Formula, Symmetry, Case, Functional, Result, observed
ZnO, #216, under 10 GPa, DFT-PBEsol, unit-cell parameter a 4.461 angstrom; crystallographic density Dx 6.087 g cm⁻³; ⟨dNN⟩ 1.932 angstrom; distance from zinc to the closest atom in its first coordination shell 1.932 angstrom; longest Zn–X distance (X = first-shell neighbor) 1.932 angstrom; relative volume variation -5.772 %, "ZnO (P63mc) at ambient pressure: density = 5.606 g/cm³ (bulk); ZnO (zinc-blende, F-43m) at ambient pressure: a = 4.47 Å"
SiC, P3m1, -1% uniaxial strain along [1-100], DFT-PBEsol, unit-cell parameter a 3.062 angstrom; cell length c 7.843 angstrom; crystallographic density Dx 3.118 g cm⁻³; ⟨dNN⟩ 1.792 angstrom; distance from silicon to the closest atom in its first coordination shell 1.881 angstrom; longest Si–X distance (X = first-shell neighbor) 1.899 angstrom, "unstrained SiC (moissanite, hexagonal, Z = 6, P63mc): density = 3.218 g/cm³"